rVV10 predicts that the B_C defect in stannous oxalate [C2/c] (substituted fraction x = 1/12) has a substitution energy of -0.84 eV.
HSE06 gives a (010)-oriented surface of CuIn₂Se₃Cl [Cm] (4.1 Å thick film) a theoretical smallest direct gap of 1.772 eV.
r2SCAN gives a (101)-oriented surface of BaCoGe [P4/nmm] (14.8 Å thick film) (remark: doubtful: the cell isn't fully relaxed) a work function of 3.12 eV.
SCAN+rVV10 gives Ti₅Sb [Cmmm] (remark: doubtful: it includes the strain energy of another functional's geometry) an energy of formation of -0.28 eV/atom.